DFT results

crystal; symmetry; method; formation energy [eV per atom]
Hg3Al2Se6; R3; r2SCAN+rVV10; -0.6
Cs2LiAmAt6; Fm-3m; r2SCAN+rVV10; -1.3
Tl2AlF5; Cmcm; r2SCAN meta-GGA; -2.9
C14H12F2N2O3; P-1; r2SCAN+rVV10; -0.4
Ti3Cu2Zn3; Immm; r2SCAN meta-GGA; -0.2
TlAgCoBr4; I-4; r2SCAN+U+rVV10; -0.6
C20H26Cl6N6O4Pu; P-1; r2SCAN+rVV10; -0.4
ScZr2NbZn8; R3m; r2SCAN meta-GGA; -0.3
BaMg2Ga6; Immm; r2SCAN meta-GGA; -0.3
Cs2CaCd2Se4; C2/m; r2SCAN+rVV10; -1.4
VCo; Pm-3m; r2SCAN meta-GGA; -0.2
Sc2Co2Al; Cmmm; r2SCAN meta-GGA; -0.3